Computed values

bare InAs(110), reaction Zn (adatom) + In (top layer) → Zn (top layer) + In (adatom) (incorporation of an adatom), 1.57 nm² surface cell / RPBE//r2SCAN+rVV10 (remark: not checked against measurements) / incorporation energy E_inc, negative for favourable incorporation -0.48 eV
clean Si(001)-2x1 with its in-plane lattice constant changed by +3.0%, reaction Te (adatom) + Si (top layer) → Te (top layer) + Si (adatom) (incorporation of an adatom), 2.51 nm² surface cell / HSE06-D3(BJ)//r2SCAN+rVV10 (remark: not checked against measurements; includes a rearrangement of the surface) / incorporation energy E_inc, negative for favourable incorporation 0.53 eV